Simulation summary

formula	case	method	remark	0/-1 CTL relative to the In0.5Ga0.5As VBM [eV]
As dangling bond backed by one each of As, Ga and In, with a SH group added, near the interface of Al2O3 on As-terminated In0.5Ga0.5As(001)	1.3 Å into the In0.5Ga0.5As from interface 2, the lower As-terminated (001) face of In0.5Ga0.5As against Al2O3	TASK	one site in one model; a metastable level in HSE06; a lower structure may be missing; the passivant also bonds to other atoms; the passivant doesn't stay bonded at the defect; the defect moves or rebonds away from this site; a nearby site is lower; a lower state of another sort isn't counted; its depth differs with its charge; the same calculation in HSE06 missed its lab check	0.64